Relaxed structures from a DFT study of these cases:
- an In vacancy with added 2 H near the interface of amorphous HfO2 on amorphous In2O3
- an In vacancy near the interface of amorphous HfO2 on amorphous In2O3

They can include metastable forms and reference structures, such as a clean host or a free molecule. Learned potentials proposed many of the starting structures, and made any amorphous part.

A periodic cell (H2Hf40In51O158, charge -1), relaxed in HSE06:
251
Lattice="11 0 0 0 11 0 0 0 26.2338" pbc="T T T"
O 10.882 9.521 0.054
Hf 5.49 5.574 0.322
O 9.499 7.208 0.325
Hf 7.703 8.174 0.252
O 5.791 9.512 0.271
O 10.983 4.563 0.403
In 9.822 0.256 0.612
O 1.061 0.867 0.568
O 3.815 6.534 0.593
O 7.732 0.876 0.728
In 1.745 5.732 0.684
O 2.709 3.712 0.99
O 2.777 9.717 1.115
In 5.731 0.397 1.385
In 0.763 2.914 1.413
In 4.313 8.367 1.477
O 3.782 1.323 1.596
O 6.457 7.232 1.66
O 8.655 9.371 1.705
O 9.913 1.97 1.891
In 7.961 2.885 2.027
In 10.702 8.374 1.954
O 5.567 4.685 2.091
O 1.472 7.282 2.161
In 2.133 0.175 2.457
O 6.118 2.087 2.606
In 4.197 3.145 2.661
O 1.011 4.762 2.859
O 8.293 4.743 2.992
O 0.24 10.179 3.125
O 5.687 10.236 3.189
O 1.365 1.964 3.284
In 6.584 5.953 3.426
In 7.5 9.223 3.377
O 4.229 7.652 3.452
In 10.178 5.336 3.62
O 10.002 7.426 3.743
In 2.396 6.518 3.838
In 10.299 1.431 3.916
O 8.272 2.025 4.063
O 3.485 4.608 4.146
In 6.352 1 4.511
O 7.2 7.591 4.508
O 2.719 10.564 4.477
O 4.314 2.129 4.571
In 1.598 3.637 4.628
O 10.455 3.428 4.73
O 7.955 10.481 4.927
In 4.3 9.111 4.975
In 0.875 9.63 5.102
O 6.429 5.053 5.381
O 2.307 8.062 5.39
In 8.332 3.568 5.512
O 1.258 5.6 5.556
O 10.723 0.456 5.679
O 9.256 5.458 5.698
In 8.987 7.485 5.655
In 4.817 3.771 5.773
In 3.235 0.941 6.041
O 5.145 10.881 6.007
O 6.689 2.438 6.156
O 1.821 2.559 6.397
O 10.406 8.851 6.45
In 9.04 10.509 6.652
O 4.781 8.062 6.751
In 10.792 4.854 7.021
In 2.617 6.684 7.015
In 6.043 6.345 7.116
O 4.201 5.252 7.174
O 7.669 7.809 7.253
O 4.249 2.372 7.396
O 9.679 3.003 7.361
In 0.38 1.497 7.502
O 1.942 10.867 7.457
In 6.005 1.268 7.712
O 7.477 10.746 8.023
O 1.618 4.953 8.112
In 5.949 9.191 8.198
O 10.155 6.371 8.324
O 10.212 10.977 8.388
In 2.985 3.529 8.522
O 7.369 4.969 8.536
O 1.717 7.603 8.603
In 0.354 9.124 8.578
O 4.729 10.864 8.822
In 8.32 6.95 9.096
O 5.997 7.294 9.147
O 1.59 2.035 9.316
In 8.733 3.32 9.273
In 2.721 0.195 9.453
O 6.625 2.24 9.498
In 0.741 5.938 9.732
O 9.575 8.728 9.69
O 10.529 4.165 9.842
In 8.71 10.65 10.039
O 4.091 4.082 10.143
In 6.083 4.366 10.093
O 1.45 9.853 10.335
O 6.645 9.694 10.379
O 9.336 1.641 10.542
In 5.713 0.572 10.664
In 0.435 2.74 11.029
O 3.763 0.858 11.176
O 7.867 4.078 11.219
O 7.976 7.093 11.183
In 5.761 7.789 11.21
O 3.647 7.314 11.276
O 1.682 4.712 11.445
O 0.479 7.118 11.418
O 5.784 5.694 11.748
In 9.684 8.161 11.793
In 2.057 8.512 11.79
In 3.681 5.296 11.907
O 8.965 10.08 12.147
O 6.807 0.889 12.335
In 8.289 2.372 12.316
O 1.281 1.73 12.711
O 10.252 3.488 12.676
In 7.755 5.617 12.703
In 3.333 1.936 12.847
In 0.253 5.36 12.902
O 4.323 3.657 13.146
H 10.7 9.917 13.1
O 5.837 8.629 13.18
O 0.198 9.106 13.275
O 9.57 6.657 13.369
In 7.271 10.101 13.393
O 3.064 9.011 13.528
H 9.431 0.419 13.604
O 9.329 1.337 13.889
O 7.089 3.274 13.972
O 4.084 6.046 14.205
Hf 0.208 2.457 14.409
O 1.335 4.097 14.36
O 0.99 6.618 14.431
O 3.762 0.857 14.528
O 6.941 5.81 14.565
Hf 5.432 4.303 14.773
Hf 4.495 8.057 14.768
In 2.143 10.354 14.754
O 8.75 9.061 14.922
Hf 10.479 7.866 15.037
O 6.937 0.309 15.145
O 9.606 3.497 15.186
O 0.731 0.681 15.339
Hf 2.418 5.532 15.447
Hf 7.947 2.283 15.57
O 1.063 8.832 15.806
O 3.516 3.879 15.934
O 6.109 8.156 15.895
O 3.802 9.735 16.076
Hf 4.915 0.597 16.174
O 9.538 6.355 16.245
O 5.972 2.602 16.292
O 3.248 7.204 16.316
Hf 7.337 6.733 16.437
O 9.095 0.971 16.593
O 5.74 5.302 16.591
Hf 8.163 10.136 16.593
O 0.535 2.754 16.695
Hf 10.163 4.446 16.873
O 8.22 3.6 17.23
O 1.391 5.133 17.209
O 10.146 9.82 17.229
Hf 0.066 0.73 17.389
Hf 2.257 8.569 17.423
O 6.201 10.6 17.411
O 3.628 1.275 17.55
Hf 2.558 3.151 17.626
O 8.049 8.346 17.678
O 1.604 10.457 17.918
Hf 6.345 4.069 17.984
O 0.613 7.581 18.193
O 7.325 5.845 18.33
O 4.394 3.59 18.503
O 1.489 1.726 18.884
O 10.509 4.456 18.858
Hf 9.916 8.649 18.891
O 8.323 10.438 18.891
O 10.077 1.531 19.077
O 3.245 9.107 19.215
Hf 6.462 9.745 19.174
Hf 2.905 0.207 19.377
Hf 1.075 5.877 19.372
O 2.096 3.976 19.544
O 3.011 6.383 19.481
O 5.806 7.929 19.487
O 4.967 10.912 19.865
O 8.982 7.25 19.993
Hf 0.198 2.957 20.099
O 6.146 4.424 20.127
Hf 7.093 6.426 20.247
O 10.425 9.943 20.334
Hf 8.913 0.618 20.46
Hf 4.092 3.701 20.486
Hf 3.954 7.67 20.524
O 7.193 1.83 20.628
O 0.426 7.486 20.672
O 3.612 1.773 20.794
O 7.094 10.268 21.13
O 0.266 4.963 21.187
O 1.911 10.769 21.191
O 9.575 2.503 21.35
O 8.396 5.176 21.351
O 5.401 6.646 21.538
Hf 5.619 0.828 21.576
Hf 7.415 3.53 21.848
Hf 0.804 9.138 21.784
O 3.185 4.742 21.937
Hf 9.847 6.577 21.88
O 1.081 2.512 21.972
O 7.758 7.628 22.089
O 2.73 8.088 22.061
O 5.349 2.875 22.172
O 9.27 0.15 22.413
O 9.977 8.552 22.699
O 4.234 10.957 22.728
Hf 2.464 1.112 22.794
Hf 8.002 9.579 22.925
Hf 1.3 4.479 22.987
O 6.424 4.816 23.225
O 0.64 6.496 23.204
Hf 10.221 1.806 23.27
Hf 6.419 6.836 23.409
O 8.2 2.794 23.522
O 6.751 0.349 23.554
Hf 4.399 4.428 23.611
O 6.118 8.868 23.678
O 0.807 0.599 23.767
O 2.987 2.845 23.811
O 1.117 9.04 23.875
O 10.756 3.667 23.988
O 9.233 6.288 23.964
O 4.522 6.466 24.036
Hf 2.568 7.322 24.042
O 2.487 5.241 24.458
Hf 4.994 10.337 24.558
Hf 10.444 7.885 24.737
O 8.557 9.047 24.846
O 3.123 0.482 24.868
O 3.477 8.96 24.911
O 9.374 1.148 25.02
Hf 7.439 1.779 25.104
In 9.417 4.71 25.313
O 6.855 6.605 25.442
O 4.95 3.943 25.517
O 5.475 1.174 25.596
O 1.235 7.327 25.642
Hf 1.776 10.141 25.569
In 3.55 2.282 25.877
O 7.88 3.579 26.187

A periodic cell (H2Hf40In51O158, charge -1), relaxed in HSE06:
251
Lattice="11 0 0 0 11 0 0 0 26.2338" pbc="T T T"
O 10.904 9.514 0.057
Hf 7.722 8.174 0.242
Hf 5.462 5.617 0.285
O 9.516 7.202 0.31
O 5.826 9.523 0.255
O 10.99 4.555 0.389
In 9.846 0.256 0.615
O 1.074 0.87 0.571
O 3.787 6.574 0.585
O 7.756 0.865 0.72
In 1.734 5.735 0.739
O 2.715 3.718 0.995
O 2.794 9.729 1.128
In 5.748 0.416 1.37
In 0.767 2.915 1.41
In 4.338 8.388 1.494
O 3.796 1.336 1.591
O 6.428 7.268 1.643
O 8.671 9.363 1.702
O 9.916 1.975 1.895
In 7.972 2.91 2.013
In 10.709 8.393 1.969
O 5.551 4.723 2.062
O 1.474 7.304 2.187
In 2.142 0.192 2.464
O 6.128 2.112 2.587
In 4.203 3.176 2.65
O 0.995 4.777 2.852
O 8.289 4.789 2.934
O 0.245 10.199 3.132
O 5.68 10.259 3.17
O 1.364 1.983 3.289
In 6.576 5.973 3.407
In 7.493 9.253 3.364
O 4.224 7.683 3.471
In 10.161 5.347 3.614
O 10.009 7.436 3.748
In 10.29 1.463 3.925
In 2.396 6.559 3.872
O 8.266 2.084 4.071
O 3.475 4.643 4.141
In 6.348 1.041 4.507
O 7.201 7.613 4.483
O 2.716 10.598 4.484
O 4.313 2.171 4.563
In 1.596 3.665 4.626
O 10.454 3.457 4.746
O 7.958 10.525 4.897
In 4.291 9.151 4.983
In 0.873 9.673 5.122
O 6.419 5.088 5.375
O 2.296 8.1 5.423
In 8.328 3.589 5.556
O 1.264 5.626 5.574
In 8.98 7.508 5.64
O 10.707 0.492 5.688
O 9.246 5.479 5.697
In 4.801 3.816 5.775
In 3.225 0.987 6.042
O 5.136 10.928 5.996
O 6.675 2.472 6.163
O 1.803 2.601 6.408
O 10.394 8.879 6.452
In 9.021 10.537 6.643
O 4.783 8.116 6.748
In 10.79 4.889 7.021
In 6.029 6.388 7.107
In 2.591 6.718 7.056
O 4.183 5.301 7.174
O 7.675 7.824 7.238
O 4.233 2.423 7.396
O 9.675 3.049 7.408
O 1.926 10.922 7.448
In 0.358 1.533 7.523
In 5.985 1.309 7.721
O 7.456 10.784 7.992
O 1.586 4.984 8.158
In 5.935 9.245 8.19
O 10.179 0.005 8.391
O 10.145 6.367 8.351
In 2.949 3.549 8.538
O 7.352 4.976 8.575
O 1.69 7.631 8.649
In 0.309 9.139 8.578
O 4.695 10.914 8.818
In 8.306 6.971 9.095
O 5.985 7.332 9.105
O 1.537 2.085 9.348
In 8.715 3.351 9.333
In 2.69 0.26 9.45
O 6.603 2.252 9.515
O 9.558 8.732 9.698
In 0.703 5.944 9.796
O 10.473 4.21 9.983
In 8.7 10.666 10.045
In 6.041 4.357 10.113
O 4.041 4.09 10.17
O 6.625 9.74 10.332
O 1.399 9.921 10.305
O 9.326 1.67 10.6
In 5.68 0.598 10.682
In 0.386 2.78 11.139
In 5.739 7.8 11.148
O 3.724 0.89 11.188
O 7.934 7.116 11.169
O 3.627 7.318 11.214
O 7.802 4.049 11.284
O 1.631 4.753 11.539
O 0.464 7.161 11.475
O 5.748 5.722 11.718
In 2.057 8.533 11.657
In 9.642 8.165 11.843
In 3.653 5.318 11.948
O 8.907 10.084 12.105
O 6.755 0.911 12.372
In 8.269 2.356 12.389
In 7.708 5.64 12.7
O 1.236 1.752 12.782
In 3.286 1.982 12.858
O 10.182 3.524 12.861
In 0.208 5.423 13.035
O 4.417 3.626 13.116
O 5.724 8.693 13.057
H 10.512 9.908 13.201
O 9.485 6.638 13.372
O 0.045 9.122 13.391
O 2.959 9.073 13.426
In 7.227 10.09 13.362
O 9.274 1.411 14.046
H 9.509 0.481 14.112
O 7.167 3.236 14.117
O 3.928 6.056 14.109
O 1.395 4.101 14.34
O 3.679 0.884 14.539
Hf 0.179 2.541 14.539
O 6.77 5.795 14.529
Hf 4.366 8.071 14.604
In 2.039 10.433 14.63
Hf 5.403 4.204 14.795
O 0.784 6.551 14.753
O 8.586 9.067 14.816
O 6.903 0.279 15.169
O 0.497 0.589 15.249
Hf 10.396 8.011 15.214
Hf 2.399 5.506 15.51
O 9.627 3.495 15.637
Hf 7.917 2.142 15.674
O 5.999 8.263 15.659
O 1.131 8.918 15.766
O 3.569 3.833 15.903
O 3.739 9.746 16.021
Hf 4.865 0.537 16.175
O 9.195 6.44 16.25
O 5.88 2.566 16.259
O 3.292 7.207 16.266
Hf 7.103 6.803 16.359
O 9.146 0.75 16.63
O 0.894 2.538 16.625
Hf 8.075 10.005 16.565
O 5.685 5.314 16.668
O 9.949 9.138 16.994
Hf 9.379 4.673 17.244
Hf 2.326 8.613 17.32
Hf 0.134 0.821 17.37
O 1.806 5.078 17.399
O 8.005 3.19 17.502
O 6.222 10.701 17.485
O 3.605 1.113 17.595
Hf 2.583 3.13 17.631
O 7.523 8.341 17.686
Hf 6.229 3.984 18.001
O 1.382 10.369 18.043
O 0.771 7.481 18.131
O 7.629 5.597 18.231
O 4.415 3.383 18.567
O 10.619 4.47 18.752
O 8.509 10.263 18.861
O 10.08 1.566 19.033
O 1.511 1.691 18.953
Hf 10.152 8.618 18.963
Hf 6.561 9.651 19.13
O 3.217 9.041 19.189
Hf 1.248 5.828 19.328
Hf 2.912 0.152 19.402
O 5.811 7.852 19.501
O 2.14 3.896 19.633
O 3.177 6.246 19.645
O 9.046 7.25 19.88
O 4.967 10.751 19.914
Hf 0.24 2.946 20.107
O 6.126 4.485 20.079
Hf 7.149 6.408 20.199
Hf 8.96 0.579 20.422
O 10.536 9.976 20.378
Hf 4.095 3.673 20.523
O 7.225 1.803 20.606
O 0.462 7.52 20.605
Hf 4.017 7.673 20.567
O 3.66 1.706 20.813
O 7.181 10.248 21.073
O 0.296 4.958 21.152
O 1.979 10.726 21.248
O 9.613 2.48 21.33
O 8.432 5.156 21.292
Hf 5.643 0.777 21.528
O 5.475 6.629 21.573
Hf 7.452 3.498 21.831
Hf 9.897 6.566 21.845
Hf 0.874 9.117 21.826
O 1.111 2.49 21.981
O 3.212 4.713 21.983
O 7.82 7.594 22.008
O 5.39 2.864 22.132
O 2.771 8.052 22.11
O 9.299 0.144 22.39
O 10.016 8.535 22.685
O 4.287 10.948 22.746
Hf 2.516 1.094 22.812
Hf 8.044 9.57 22.898
Hf 1.327 4.478 22.983
O 6.482 4.776 23.224
O 0.653 6.486 23.178
Hf 10.261 1.786 23.257
Hf 6.515 6.798 23.397
O 6.804 0.303 23.541
O 8.233 2.758 23.489
Hf 4.446 4.412 23.621
O 6.165 8.83 23.645
O 0.846 0.575 23.773
O 3.039 2.825 23.826
O 9.226 6.276 23.92
O 1.149 9.012 23.908
O 10.774 3.659 23.97
O 4.609 6.43 24.103
Hf 2.62 7.3 24.091
O 2.52 5.23 24.447
Hf 5.045 10.312 24.554
Hf 10.463 7.871 24.736
O 8.583 9.026 24.824
O 3.162 0.464 24.878
O 3.515 8.946 24.932
O 9.413 1.125 25.008
Hf 7.478 1.754 25.089
In 9.432 4.707 25.293
O 4.97 3.938 25.533
O 6.907 6.584 25.451
O 5.51 1.169 25.571
O 1.237 7.28 25.641
Hf 1.804 10.144 25.578
In 3.574 2.28 25.88
O 7.923 3.545 26.156

A periodic cell (H2Hf40In51O158, charge +1), relaxed in HSE06:
251
Lattice="11 0 0 0 11 0 0 0 26.2338" pbc="T T T"
O 10.887 9.499 0.036
O 9.521 7.178 0.318
Hf 7.716 8.132 0.258
O 5.797 9.459 0.278
O -0.001 4.546 0.426
Hf 5.561 5.514 0.353
O 3.865 6.465 0.533
In 9.83 0.227 0.623
O 1.074 0.846 0.557
In 1.787 5.69 0.631
O 7.742 0.851 0.729
O 2.728 3.676 0.987
O 2.767 9.704 1.102
In 5.743 0.345 1.388
In 0.783 2.888 1.41
In 4.259 8.311 1.395
O 3.8 1.283 1.591
O 6.514 7.132 1.638
O 8.657 9.343 1.703
O 9.931 1.948 1.885
In 10.729 8.335 1.929
In 7.97 2.834 2.036
O 5.577 4.619 2.118
O 1.507 7.25 2.102
In 2.137 0.155 2.452
O 6.13 2.029 2.613
In 4.212 3.074 2.69
O 1.043 4.758 2.891
O 8.301 4.678 3.037
O 0.232 10.169 3.096
O 5.678 10.203 3.226
O 1.387 1.948 3.281
In 6.588 5.901 3.434
O 4.217 7.574 3.366
In 7.505 9.199 3.376
In 10.189 5.317 3.611
O 10.048 7.416 3.74
In 2.375 6.45 3.798
In 10.32 1.402 3.909
O 8.287 1.96 4.065
O 3.506 4.51 4.171
In 6.37 0.948 4.527
O 7.208 7.551 4.474
O 2.706 10.546 4.484
O 4.376 2.009 4.619
O 10.457 3.397 4.727
In 1.593 3.603 4.652
In 4.243 9.045 4.855
O 7.915 10.422 4.977
In 0.835 9.586 5.061
O 2.26 8.03 5.309
O 6.434 4.999 5.391
In 8.346 3.549 5.472
O 1.286 5.569 5.569
In 8.987 7.482 5.634
O 10.727 0.438 5.684
O 9.264 5.456 5.675
In 4.823 3.712 5.784
In 3.243 0.869 6.083
O 5.142 10.688 6.116
O 6.721 2.385 6.16
O 1.855 2.527 6.415
O 10.387 8.854 6.46
O 4.669 7.898 6.615
In 9.03 10.513 6.679
In 10.777 4.909 7.027
In 2.634 6.688 6.987
In 6.042 6.304 7.108
O 4.2 5.18 7.217
O 7.611 7.835 7.172
O 4.255 2.314 7.421
O 9.675 3.057 7.384
In 0.369 1.524 7.497
O 1.935 10.844 7.514
In 6.045 1.297 7.755
In 5.809 9.269 7.83
O 1.592 4.976 8.129
O 7.457 10.721 8.091
O 10.081 6.407 8.338
O 10.193 0.033 8.392
In 2.982 3.551 8.487
O 7.297 5.104 8.559
O 1.693 7.626 8.564
In 0.376 9.193 8.56
O 4.77 10.865 8.887
In 8.257 7.111 9.077
O 5.974 7.603 9.105
O 1.58 2.06 9.316
In 8.732 3.42 9.282
In 2.726 0.221 9.479
O 6.657 2.331 9.484
In 0.702 6.004 9.712
O 9.563 8.817 9.695
O 10.51 4.234 9.905
In 6.042 4.4 10.082
In 8.713 10.738 10.065
O 4.062 4.063 10.158
O 1.417 9.898 10.358
O 9.324 1.722 10.559
In 5.7 0.714 10.665
O 6.707 9.893 10.84
In 0.434 2.755 11.01
O 3.744 0.894 11.194
O 7.826 4.176 11.229
O 7.919 7.24 11.185
In 5.678 7.941 11.163
O 3.586 7.404 11.316
O 1.681 4.762 11.443
O 0.422 7.155 11.429
O 5.724 5.82 11.652
In 9.65 8.258 11.778
In 1.975 8.562 11.822
In 3.658 5.364 11.866
O 9.012 10.21 12.237
In 8.3 2.498 12.341
O 6.694 1.17 12.382
O 1.317 1.772 12.724
O 10.268 3.503 12.681
In 7.634 5.741 12.65
In 3.369 2.031 12.825
In 0.256 5.383 12.864
O 4.336 3.756 13.129
In 7.095 10.235 13.118
O 5.724 8.675 13.229
O 9.507 6.592 13.309
H 10.622 9.882 13.275
H 9.36 0.469 13.447
O 0.095 9.042 13.361
O 2.922 9.044 13.603
O 9.316 1.354 13.869
O 7.093 3.336 14.069
O 4.056 6.088 14.263
Hf 0.196 2.478 14.379
O 1.291 4.15 14.371
O 3.84 0.938 14.514
O 6.856 5.905 14.539
O 0.944 6.674 14.477
In 2.216 10.535 14.735
Hf 5.415 4.343 14.786
Hf 4.432 8.082 14.762
Hf 10.239 7.656 14.935
O 8.592 8.843 14.958
O 6.95 0.261 15.087
O 9.598 3.456 15.217
O 0.743 0.711 15.341
Hf 2.376 5.544 15.462
Hf 7.957 2.234 15.562
O 3.522 3.903 15.935
O 5.936 8.142 16.031
O 0.429 9.014 16.143
O 3.674 9.797 16.12
Hf 4.936 0.652 16.202
O 9.455 6.257 16.247
O 3.019 7.33 16.247
O 5.991 2.538 16.341
Hf 7.251 6.758 16.437
Hf 8.103 10.101 16.47
O 9.149 0.845 16.563
O 5.754 5.265 16.614
O 0.545 2.764 16.71
Hf 10.107 4.399 16.926
O 10.428 9.65 16.974
O 8.246 3.493 17.282
O 1.438 5.119 17.251
Hf 0.115 0.85 17.41
O 6.252 10.616 17.39
Hf 2.251 8.64 17.527
O 3.641 1.291 17.568
O 8.063 8.355 17.646
Hf 2.593 3.211 17.66
O 1.578 10.51 17.948
Hf 6.385 4.036 18.013
O 0.627 7.588 18.236
O 7.352 5.826 18.324
O 4.426 3.599 18.517
O 8.525 10.375 18.768
O 1.523 1.771 18.896
O 10.54 4.462 18.884
Hf 9.919 8.602 18.932
O 10.1 1.566 19.065
Hf 6.579 9.722 19.137
O 3.255 9.132 19.204
Hf 2.955 0.241 19.402
Hf 1.115 5.877 19.399
O 3.038 6.447 19.45
O 5.858 7.947 19.473
O 2.148 4.002 19.582
O 5.035 10.852 19.855
O 9.001 7.248 19.986
Hf 0.234 2.972 20.14
O 6.189 4.397 20.133
Hf 7.115 6.396 20.256
O 10.47 9.923 20.319
Hf 8.969 0.597 20.453
Hf 4.144 3.686 20.513
Hf 4.005 7.687 20.526
O 7.243 1.805 20.604
O 0.433 7.465 20.689
O 3.663 1.75 20.775
O 7.23 10.253 21.048
O 0.3 4.938 21.209
O 1.936 10.768 21.185
O 8.44 5.148 21.325
O 9.612 2.469 21.36
O 5.425 6.627 21.496
Hf 5.679 0.794 21.57
Hf 7.46 3.503 21.847
Hf 0.838 9.126 21.791
O 3.224 4.722 21.948
Hf 9.881 6.542 21.908
O 1.123 2.495 21.983
O 2.755 8.089 22.041
O 7.786 7.588 22.082
O 5.394 2.833 22.163
O 9.323 0.122 22.401
O 10.003 8.527 22.696
O 4.264 10.938 22.707
Hf 2.498 1.094 22.807
Hf 8.046 9.551 22.919
Hf 1.339 4.448 23.014
O 6.446 4.806 23.187
O 0.681 6.471 23.201
Hf 10.247 1.778 23.292
Hf 6.431 6.824 23.408
O 6.782 0.331 23.499
O 8.232 2.781 23.529
Hf 4.433 4.41 23.625
O 6.134 8.861 23.623
O 0.84 0.578 23.78
O 3.015 2.833 23.812
O 1.141 9.026 23.865
O 10.79 3.638 24.006
O 9.278 6.253 23.964
O 4.527 6.456 23.969
Hf 2.589 7.307 24.033
O 2.516 5.221 24.485
Hf 5.011 10.31 24.539
Hf 10.467 7.866 24.742
O 8.559 9.004 24.832
O 3.154 0.464 24.853
O 3.499 8.94 24.914
O 9.381 1.108 25.019
Hf 7.455 1.763 25.109
In 9.442 4.685 25.328
O 6.869 6.576 25.415
O 5.003 3.902 25.511
O 5.506 1.123 25.583
O 1.259 7.312 25.628
Hf 1.779 10.143 25.555
In 3.583 2.258 25.881
O 7.89 3.56 26.195
